Simulation summary

Formula  Space group  Case  Method  Result
zinc germanium arsenide  R3m  -  HSE  D(E) averaged from about 0.2 eV below to about 0.2 eV above E_F 0.063 states/eV per atom
WV₃N₄  Pmm2  -  GGA-PBEsol  D(E) averaged from about 0.2 eV below to about 0.2 eV above E_F 0.326 states/eV per atom; modulus of rigidity (Hill average) 280.1 GPa; Hill-averaged Young's modulus 671.3 GPa; Poisson's ratio (Voigt–Reuss–Hill average) 0.199; polycrystalline longitudinal elastic wave velocity v_l 8.964 km s⁻¹; polycrystalline transverse sound velocity 5.497 km s⁻¹
NiCu4  I4/m  on the lattice of TiCu4  LDA  D(E) averaged from about 0.2 eV below to about 0.2 eV above E_F 0.469 states/eV per atom
ordered Hf₀.₅Ti₀.₅Au  P4mm  under an applied pressure of 2.5 GPa  LDA  D(E) averaged from about 0.2 eV below to about 0.2 eV above E_F 0.500 states/eV per atom; Fermi velocity averaged over the Fermi surface 4.513 10⁵ m/s
SrCaPt₃Zn  R3m  -  HSE  D(E) averaged from about 0.2 eV below to about 0.2 eV above E_F 0.243 states/eV per atom; modulus of rigidity (Hill average) 47.30 GPa; Hill-averaged Young's modulus 123.8 GPa; elastic modulus C11 195.4 GPa; elastic modulus C12 67.63 GPa; elastic modulus C13 65.40 GPa
Hf₂WB₂  P4/mbm  -  BEEF-vdW  D(E) averaged from about 0.2 eV below to about 0.2 eV above E_F 0.458 states/eV per atom
Ir3Cu  Pmmm  -  HSE03  D(E) averaged from about 0.2 eV below to about 0.2 eV above E_F 0.710 states/eV per atom; Fermi velocity averaged over the Fermi surface 4.873 10⁵ m/s
Ag2CuAl3  Cmmm  on the lattice of Ru2CuAl3  mBEEF  D(E) averaged from about 0.2 eV below to about 0.2 eV above E_F 0.259 states/eV per atom
NiCuIn4  P4/mmm  on the lattice of NiAgIn4  HSE12s+SOC  D(E) averaged from about 0.2 eV below to about 0.2 eV above E_F 0.320 states/eV per atom
Ra₂YMoO₆  Fm3̄m  +1.5% (001) biaxial strain  GGA-PBEsol  D(E) averaged from about 0.2 eV below to about 0.2 eV above E_F 0.363 states/eV per atom; strain energy per atom 6.450 meV atom⁻¹; average in-plane stress (tensile positive) 4.431 GPa
Sr₂CaInN₃  P4/mmm  -  r²SCAN  D(E) averaged from about 0.2 eV below to about 0.2 eV above E_F 0.233 states/eV per atom
Ti₄C₃N  Cmmm  -  HSE03+SOC  D(E) averaged from about 0.2 eV below to about 0.2 eV above E_F 0.171 states/eV per atom
GePdNi₂Si₂  P4mm  same cell size and shape as PtPdNi₂Si₂  WC  D(E) averaged from about 0.2 eV below to about 0.2 eV above E_F 0.433 states/eV per atom
Hf2Al  I4/mcm  -  GGA-PBEsol  D(E) averaged from about 0.2 eV below to about 0.2 eV above E_F 1.039 states/eV per atom
Au₆Ag  P4/mmm  -  HISS+SOC  D(E) averaged from about 0.2 eV below to about 0.2 eV above E_F 0.201 states/eV per atom
Hf₂TaCN₂  I4mm  same cell size and shape as Hf₂ZrCN₂  GGA-PBEsol  D(E) averaged from about 0.2 eV below to about 0.2 eV above E_F 0.278 states/eV per atom; direction-averaged Drude plasma frequency 6.650 eV; unscreened plasma energy in the basal plane 7.747 eV; c-axis unscreened plasma energy 3.555 eV; bulk resistivity × MFP, directional mean 9.516 10⁻¹⁶ Ω m²; product of resistivity and electron mean free path in the ab plane 7.270 10⁻¹⁶ Ω m²
HfPt2In  P4/mmm  -  HSE  D(E) averaged from about 0.2 eV below to about 0.2 eV above E_F 0.376 states/eV per atom; Fermi velocity averaged over the Fermi surface 6.042 10⁵ m/s
PdAg₂  P3̄m1  -  LDA  D(E) averaged from about 0.2 eV below to about 0.2 eV above E_F 0.382 states/eV per atom
Cd₂Ag₃  Immm  -  GGA-PBEsol  D(E) averaged from about 0.2 eV below to about 0.2 eV above E_F 0.270 states/eV per atom
HfIr₂Ga  I4/mmm  -0.8% (001) biaxial strain  TM  D(E) averaged from about 0.2 eV below to about 0.2 eV above E_F 0.236 states/eV per atom; Fermi velocity averaged over the Fermi surface 8.687 10⁵ m/s
WPt₂Ni  I4/mmm  same cell size and shape as TaPt₂Ni  GGA-PBEsol  D(E) averaged from about 0.2 eV below to about 0.2 eV above E_F 0.712 states/eV per atom; Fermi velocity averaged over the Fermi surface 3.341 10⁵ m/s; maximum atom-resolved spin moment 0.000 μ_B; direction-averaged Drude plasma frequency 4.076 eV; unscreened plasma energy in the basal plane 4.447 eV; c-axis unscreened plasma energy 3.207 eV
MoSi2-type Ti₂Pd  I4/mmm  -1.5% (100) biaxial strain  GGA-PBEsol  D(E) averaged from about 0.2 eV below to about 0.2 eV above E_F 0.628 states/eV per atom; Fermi velocity averaged over the Fermi surface 4.094 10⁵ m/s; strain energy per atom 5.142 meV atom⁻¹; average in-plane stress (tensile positive) -3.570 GPa
MgZn₂Te₃  P3̄m1  -  GGA-PBEsol  D(E) averaged from about 0.2 eV below to about 0.2 eV above E_F 0.409 states/eV per atom; modulus of rigidity (Hill average) 24.34 GPa; Hill-averaged Young's modulus 64.12 GPa; elastic modulus C11 87.49 GPa; elastic modulus C12 43.75 GPa; elastic modulus C13 43.82 GPa
NbVPd2  P4/mmm  on the lattice of TaNbPd2  rMS-RPBEl  D(E) averaged from about 0.2 eV below to about 0.2 eV above E_F 0.958 states/eV per atom; Fermi velocity averaged over the Fermi surface 3.730 10⁵ m/s
CdNiOS  P4/nmm  -  WC  D(E) averaged from about 0.2 eV below to about 0.2 eV above E_F 0.489 states/eV per atom
HfV₂C₂N  P3m1  same cell size and shape as HfTi₂C₂N  TPSS  D(E) averaged from about 0.2 eV below to about 0.2 eV above E_F 0.413 states/eV per atom
NbRh₅  Cmmm  -1.2% (001) biaxial strain  GGA-PBEsol  D(E) averaged from about 0.2 eV below to about 0.2 eV above E_F 0.796 states/eV per atom; strain energy per atom 5.996 meV atom⁻¹; average in-plane stress (tensile positive) -5.851 GPa
ZrTaSnS₆  P3m1  under an applied pressure of 2 GPa  rVV10  D(E) averaged from about 0.2 eV below to about 0.2 eV above E_F 0.299 states/eV per atom
CaIn2Sn2  P-3m1  on the lattice of CaIn2Ge2  r²SCAN  D(E) averaged from about 0.2 eV below to about 0.2 eV above E_F 0.142 states/eV per atom; direction-averaged Drude plasma frequency 2.741 eV; unscreened plasma energy in the basal plane 3.031 eV; c-axis unscreened plasma energy 2.041 eV; bulk resistivity × MFP, directional mean 50.51 10⁻¹⁶ Ω m²; product of resistivity and electron mean free path in the ab plane 41.61 10⁻¹⁶ Ω m²
Co4Zn  I4/m  -  GGA-PBEsol  D(E) averaged from about 0.2 eV below to about 0.2 eV above E_F 1.131 states/eV per atom; spin polarization ratio near the Fermi energy -66.11 %; modulus of rigidity (Hill average) 86.57 GPa; Hill-averaged Young's modulus 228.3 GPa; elastic modulus C11 306.3 GPa; elastic modulus C12 145.8 GPa
ScHf₂Pt₃  P4/mmm  -  HSE  D(E) averaged from about 0.2 eV below to about 0.2 eV above E_F 0.468 states/eV per atom
Hf₆PtAl₂  P6̄2m  -  rVV10  D(E) averaged from about 0.2 eV below to about 0.2 eV above E_F 0.830 states/eV per atom